MgHf12Al3 (P4/mmm), neutral H interstitial, 32-atom cell, from the pure elements by rev-vdW-DF2 (remark: doubtful: it includes the strain energy of another functional's geometry) => E_f -0.57 eV
In3P2As (Pm), neutral In interstitial, 24-atom cell, from the pure elements by r2SCAN (remark: doubtful) => E_f 3.71 eV
tetragonal AgAl (I4mm, no. 107), neutral vacancy on the Ag sublattice (VAg) (site 2 of 4), 24-atom cell, Al-rich by mBEEF (remark: doubtful: it includes the strain energy of another functional's geometry) => E_f 0.61 eV
monoclinic Na₂TlInS₄ (P2/m, no. 10), neutral vacancy on the Tl sublattice (VTl), 32-atom cell, from the pure elements by r2SCAN => E_f 4.59 eV
tetragonal HfPd₁₄Ag (P4/mmm, no. 123), neutral Hf on the Pd site (HfPd) (site 2 of 5), 32-atom cell, from the pure elements by HSE06 (remark: doubtful: it includes the strain energy of another functional's geometry) => E_f -3.99 eV
trigonal ordered HgS₀.₇₅Se₀.₂₅ (P3m1, no. 156), neutral S on the Se site (SSe) (site 2 of 2), 48-atom cell, from the pure elements by SG4 (remark: doubtful: it includes the strain energy of another functional's geometry) => E_f 0.04 eV
hexagonal PtAu₁₅ (P6̄m2, no. 187), neutral N at an interstitial site (Nᵢ), 32-atom cell, Au-rich by SG4 (remark: doubtful: it includes the strain energy of another functional's geometry) => E_f 3.31 eV
hexagonal TiBiSe₂ (P6̄m2, no. 187), neutral vacancy on the Bi sublattice (VBi), 36-atom cell, from the pure elements by PBEsol (remark: doubtful) => E_f 0.58 eV
Hf2GeSiO8 (Cmmm), neutral O interstitial, 24-atom cell, from the pure elements by PBEsol => E_f 1.06 eV
BeZnTe2 (Pmc21), neutral Te vacancy (site 1 of 2), 32-atom cell, from the pure elements by PET-OMat-S (machine-learned potential) => E_f 3.24 eV
monoclinic Sn₂Si₆C₇Ge (Cm, no. 8), neutral vacancy on the Si sublattice (VSi) (site 6 of 6), 32-atom cell, from the pure elements by PET-OMAD-S (machine-learned potential) (remark: doubtful: the cell, or its vacuum, may be too small for this result) => E_f 5.74 eV
rhombohedral Sc₄AgCu₂Zn (R3̄m, no. 166), neutral vacancy on the Ag sublattice (VAg), 32-atom cell, from the pure elements by PBEsol => E_f 1.19 eV